ditantalum nitride (P-31m, trigonal), fluorine hopping between interstitial positions, slowest axis ∥ [001] by r2SCAN + harmonic transition-state theory (remark: not checked against measurements; most of the impurity would be trapped at vacancies, so a measured diffusivity would be lower; reaching this path from the most stable site may cost more) => log10 diffusivity (m²/s, T = 100 °C) -22.8, log10 diffusivity (m²/s, T = 400 °C) -15.4, log10 diffusivity (m²/s, T = 800 °C) -12.0, diffusion Ea (local Arrhenius slope, 400 °C) 1.23 eV, log₁₀ of the diffusivity prefactor in m²/s at 400 °C -6.2
amorphous SiOCN containing 11 atomic percent hydrogen (modeled as Si40O40N18C10H14), reaction Si-N + NH3 → Si-NH2 + H-N of one molecule with one Si-N bond, one representative bond, r = 1.77 Å, attacked atom Si (neighbors O ×1, N ×2, C ×1), leaving atom N (neighbors Si ×3, angles to the bond 107°/122°) by PBE0-D3(BJ) on r2SCAN+rVV10 geometries (remark: the glass is a bond-switching model) => computed band gap Eg at Γ of the pristine host (no molecule present) 6.46 eV, computed zone-center band gap of the supercell with the intact molecule next to the reaction site 6.37 eV, computed HOMO–LUMO gap of the product cell at Γ 5.84 eV
aqueous cleavage of the Si-N bond of Si(OH)2-NH in the ring Si(OH)2NH(SiH2NH) (a cluster model of silicon nitride) by water, extra explicit H2O: 3, medium: pure water, mechanism: associative by r2SCAN-D4/SMD//B3LYP-D4 (remark: this method missed its lab check; the change with temperature is unreliable; ωB97M-V's Si-N barriers are far below those from measured etch rates) => lg(k/s⁻¹) per bond from Eyring theory in pure H2O at 80 °C 6.4, lg(k/s⁻¹) per bond from Eyring theory in pure H2O at 160 °C 5.9
H–N bond scission in adsorbed NH to give adatoms on carbon-precovered Rh(111) (4.0 C atoms/nm²), supercell area of 1.01 nm² by rev-vdW-DF2 (remark: this method missed its lab check on clean surfaces' barriers) => reverse activation barrier from the separately adsorbed products 0.85 eV, transition-state destabilization relative to the clean surface, both energies referenced to the gas (positive = less stable) 0.36 eV
the gas-phase dissociative ionization e⁻ + TiClBr2 → TiClBr⁺ + Br + 2 e⁻ by PBE0-D3(BJ)//ωB97X-D3(BJ) (remark: not checked against measurements) => thermodynamic energy threshold E_thr at 0 K 11.80 eV
amorphous InGaZnO4, O atom (bonded to 1 In, 1 Ga and 1 Zn; 3.04 Å from the defect) at an O vacancy (charge 0; the missing O was bonded to 1 In, 1 Ga and 1 Zn; nearest metals Ga at 1.7 Å, Zn at 1.8 Å, In at 2.4 Å, Zn at 3.2 Å and In at 3.4 Å) by LAK on r2SCAN geometries (remark: such values missed their lab check; a learned potential made the glass; the sign means little, as η is near 1) => ¹⁷O C_Q -5.04 MHz
molybdenum (Im-3m, cubic), Al_Mo-N_i pair, 108-atom host supercell by DFT-r2SCAN (remark: not checked against measurements; the interaction reaches far, so further shells and periodic images may matter; only an order of magnitude, with no vibrational entropy) => base-10 logarithm of the mass-action constant for pair formation at 100 °C (dilute solution, concentrations per host atom) 10.1, base-10 logarithm of the mass-action constant for pair formation at 400 °C (dilute solution, concentrations per host atom) 5.7
antipolar orthorhombic (Pbca) HfO2 with Sn on 3.12% of the cation sites and uncompensated vacancies on 1.56% of the O sites, stress-free, one quasi-random Hf31SnO63 cell by DFT-r2SCAN (remark: not checked against measurements) => energy relative to the polar orthorhombic Pca2_1 phase -10.0 meV per formula unit
a-InGaZnO (In:Ga:Zn = 4:2:3), In atom (bonded to 5 O at 2.04 to 2.23 Å), sample 5, generated by quenching, no defect introduced by DFT-r2SCAN (remark: such values missed their lab check, which had only other elements; a learned potential made the glass) => ¹¹⁵In quadrupolar coupling constant C_Q 170 MHz, electric-field-gradient (EFG) asymmetry η 0.83
the reaction Ru(cymene)* + O* → Ru(cyclo[C(CH(CH2)(CH3))CHCHC(CH3)CHCH])* + OH* on Ru(10-15), cymene: p-cymene by r2SCAN+rVV10//rev-vdW-DF2 (remark: this method puts whole depositions too far uphill) => reaction energy with each species adsorbed separately 0.04 eV
a-TiO2 with an OH site density of 4.1 sites/nm², reaction O-H* + Ru(tmm)(CO)3 → O-Ru(CO)3(tmm·H)* (Ru(tmm)(CO)3 = tricarbonyl(trimethylenemethane)ruthenium) at a full inhibitor layer of acetylacetone (enol) (bound by Hacac + OH* → C5H7O2* + H2O; 2.0 per nm²), less one molecule per cell,, in-plane cell area 1.46 nm², pressure of the gas 10 Pa by transition-state theory on optB88-vdW//r2SCAN+rVV10 (remark: not checked against measurements; one patch of a glass that a learned potential made; with estimated vibrations) => Ea(from adsorbed state, 250 °C) in the Arrhenius rate law 1.01 eV, log10 of the rate constant from the adsorbed state in s⁻¹ at 250 °C 3.0, log10 of the reverse rate constant in s⁻¹ at 250 °C 5.6, lg(rf / s⁻¹) per site, reverse reaction excluded, T = 250 °C -2.2
NH2- and NH-covered beta-phase Si3N4(0001) (6.0 and 6.0 per nm², respectively), N atom (bonded to H, and to N of the surface; accepting 2 H bonds from N) of intact adsorbed NH, θ = 0.67 nm⁻² by PBEsol ΔSCF on r2SCAN+rVV10 geometries (remark: its lab check passed, but had no case like this; at best metastable, as a reacted form is lower) => N 1s binding energy (referenced to the vacuum level of the adsorbate-free surface, calibrated to one measured line) 401.67 eV, nitrogen 1s core-electron binding energy shift (ΔCEBE) from the same level in the substrate 1.12 eV
the reaction MoCl4(g) + 8 SiH3Cl(g) → MoSi2(s) + 6 SiCl2(g) + 12 H2(g) by optB88-vdW//rev-vdW-DF2 (remark: this method missed its lab check, putting depositions too far uphill) => ΔE_rxn (electronic) 4.21 eV, ΔrG at 200 °C, pi = 1 bar for every gas -1.52 eV, ΔrG at 300 °C, pi = 1 bar for every gas -2.57 eV, ΔrG at 400 °C, pi = 1 bar for every gas -3.64 eV
the reaction SiI3OCH(CH2N(CH3)2)(CH3)* → SiI2OCH(CH2N(CH3)2)(CH3)* + I* on Ni/Si-terminated NiSi(111) by harmonic transition-state theory on RPBE//rev-vdW-DF2 (remark: it probably has a faster way to split) => log₁₀ of the forward rate constant kf (s⁻¹) at 200 °C 8.8, log₁₀ of the forward rate constant kf (s⁻¹) at 300 °C 9.6, log₁₀ of the forward rate constant kf (s⁻¹) at 400 °C 10.1, log10 of the reverse reaction rate per site in s⁻¹ at unit coverages and 300 °C -1.5, log10 of the reactive sticking probability at 300 °C -11.9
gas-phase reaction Hf(OMe)3(OtBu) → Hf(OH)(OMe)3 + Me2C=CH2 by CCSD(T)//PBE0-D3(BJ) (remark: not checked against measurements) => molar enthalpy of reaction, Δ_rH_m, at 298 K 71.8 kJ/mol
CH3CHCHC(a) → CH3CCHC(a) + H(a) on the Al-terminated (001) face of θ-CuAl2 by harmonic transition-state theory on rev-vdW-DF2 (remark: this method missed its lab check on barriers; the surface itself rearranges) => log10 of the reverse reaction rate per site in s⁻¹ at unit coverages and 300 °C 6.0
gas-phase dissociative ionization e⁻ + Sr(allyl)2 → Sr(allyl) + allyl⁺ + 2 e⁻ by PBE0-D3(BJ)//ωB97X-D3(BJ) (remark: not checked against measurements) => thermodynamic energy threshold E_thr at 0 K 10.50 eV
Ti(OiPr)4 adsorbed on bare monoclinic HfO2(-111), non-dissociative adsorption, θ = 0.57 nm⁻² by rev-vdW-DF2//r2SCAN+rVV10 (remark: not checked against measurements) => Ead (negative values indicate attraction to the surface) -3.22 eV
pair of neutral Cr and Ir atoms in vacuum, spin-polarized (unrestricted), lowest state found by scalar-relativistic r2SCAN => expectation value of S² at a separation of 1.3 Å 3.76, expectation value of S² at a separation of 1.4 Å 3.77, expectation value of S² at a separation of 1.5 Å 3.78, expectation value of S² at a separation of 1.6 Å 3.80, expectation value of S² at a separation of 1.8 Å 3.89, expectation value of S² at a separation of 2 Å 4.25
one Rh atom on free-standing monolayer 1T-HfSe2 with two Se vacancies, one in each face and as close as they can be, at the transition state for passing through by r2SCAN+rVV10 => vertical distance from the sheet midplane 0.24 Å, Bader effective charge of Rh, positive for electron loss -0.84 e, shortest rhodium–hafnium distance 2.49 Å, shortest rhodium–selenium distance 2.69 Å, sheet distortion energy (E_dist) 0.30 eV
methylated amorphous SiO2 (a model of SiOCH), with 2.8 Si-CH3 and 1.4 OH per nm², ethanethiol adsorbed, 1.45 nm² cell by transition-state theory on ωB97M-V//r2SCAN+rVV10 (remark: not checked against measurements; one patch of a glass that a learned potential made; the slab may have a lower form) => Arrhenius activation energy of molecular desorption at 250 °C 0.52 eV, 150 °C rate constant for desorption as the intact molecule, as log10(k/s⁻¹) 9.8, 250 °C rate constant for desorption as the intact molecule, as log10(k/s⁻¹) 11.0, 350 °C rate constant for desorption as the intact molecule, as log10(k/s⁻¹) 11.8, 450 °C rate constant for desorption as the intact molecule, as log10(k/s⁻¹) 12.4
cyclo-CCCHCHCH_ads at the Al/Rh-terminated RhAl(110) surface by rev-vdW-DF2 (remark: this method missed its lab check) => ΔE_form (ref. CH4(g) and H2(g)) 6.17 eV
Si(CF3)Cl(g) dissociating to SiCl(g) and CF3(g) by CCSD(T)//ωB97X-D3(BJ) (remark: not checked against measurements) => BDE(0 K) 2.94 eV
hydroxylated wurtzite ZnO(0001), with 5.6 bridging OH per nm², Cl atom (in Cl3Si; bonded to Si; one of 3 alike) of reacted SiCl4 (split into Cl3Si (on O) and Cl (on Zn)), coverage 0.92 per nm² by PBEsol ΔSCF on r2SCAN+rVV10 geometries (remark: its lab check passed, but had no case like this; the slab has an unscreened polarization field; the slab's own field lowers the top's lines by roughly 0.2 eV against the substrate's; other products may be lower) => Cl 2p3/2 binding energy (referenced to the vacuum level of the adsorbate-free surface, calibrated to one measured line) 203.54 eV
the gas-phase dissociative ionization e⁻ + TiCp(OMe)3 → Ti(OMe)3⁺ + Cp + 2 e⁻ by B2GP-PLYP-D3(BJ)//ωB97X-D3(BJ) (remark: not checked against measurements) => thermodynamic energy threshold E_thr at 0 K 9.62 eV
Al(CH3CH(CH2)CH3)2Cl* → Al(CH3CH(CH2)CH3)2* + Cl* on the Al-terminated Al3Ti(110) surface by harmonic transition-state theory on rev-vdW-DF2 (remark: this method missed its lab check on barriers) => log₁₀ of the forward rate constant kf (s⁻¹) at 200 °C 8.8, log₁₀ of the forward rate constant kf (s⁻¹) at 300 °C 9.5, log₁₀ of the forward rate constant kf (s⁻¹) at 400 °C 9.9, log10 of the reverse reaction rate per site in s⁻¹ at unit coverages and 300 °C 9.5, log10 of the reactive sticking probability at 300 °C 0.0
pair of neutral N and Au atoms in vacuum, lowest-energy state found, zero impact parameter, as a function of c.m. collision energy by scalar-relativistic ωB97M-V (remark: not checked against measurements) => r_min(E = 1 eV) 1.512 Å, r_min(E = 3 eV) 1.433 Å, r_min(E = 10 eV) 1.286 Å, r_min(E = 30 eV) 1.105 Å, r_min(E = 100 eV) 0.879 Å, r_min(E = 300 eV) 0.678 Å
monoclinic ZrO2(-111), hydroxylated (4.5 bridging OH per nm²), reaction C2H5O* → C2H4 + O* + H* at a full inhibitor layer of ethanol (bound by EtOH + OH* → C2H5O* + H2O; 4.5 per nm²), surface cell area 1.33 nm² by optB88-vdW//r2SCAN+rVV10 (remark: r2SCAN+rVV10 missed its lab check on layers' densities and losses) => activation energy 1.70 eV, reaction energy to the adsorbed products 0.93 eV, E_rxn, separated final state 1.33 eV, byproduct desorption energy, E_des 0.40 eV
TiCl3⁺ + NSi2H6 + 2e⁻ channel in electron ionization of gas-phase TiCl3(NSi2H6) by r2SCAN-D4//ωB97X-D3(BJ) (remark: not checked against measurements) => thermodynamic energy threshold E_thr at 0 K 12.49 eV
gaseous Hf(OMe)3(PH3), name: trimethoxo(phosphine)hafnium by ωB97M-V//ωB97X-D3(BJ) (remark: not checked against measurements) => adiabatic ionization energy 4.44 eV
Ru2Si (Pnma, orthorhombic), geometry optimized at the r²SCAN level, axis convention b < a < c by LAK + Boltzmann transport with a constant relaxation time (remark: the same calculation in r2SCAN missed its lab check on Hall coefficients for a constant mean free path; a component's sign depends on the scattering that is assumed) => ordinary low-field Hall coefficient RH for B ∥ a at 295 K (negative for electrons) 3.44 ×10⁻¹⁰ m³/C, ordinary Hall effect (OHE) coefficient in a weak b-axis magnetic field at 295 K (negative for electrons) 1.12 ×10⁻¹⁰ m³/C, low-field ordinary RH (295 K, H ∥ c) 0.588 ×10⁻¹⁰ m³/C, direction-averaged ordinary low-field Hall coefficient RH at 295 K (negative for electrons) 1.72 ×10⁻¹⁰ m³/C
Si–N bond cleavage in Si(OH)3-N(CH3)2 (a cluster model of SiCN) by OH⁻ in aqueous solution, plus 3 explicit H2O, etchant conc. 1 M, proceeding associatively by PBE0-D3(BJ)/SMD//B3LYP-D4 (remark: this method missed its lab check; ωB97M-V's Si-N barriers are far below those from measured etch rates) => maximum Gibbs energy rise from the reactants or any minimum to a later transition state at 25 °C 54.3 kJ/mol, log10(k_Eyring/s⁻¹) per bond at 25 °C with 1 mol/L etchant 3.3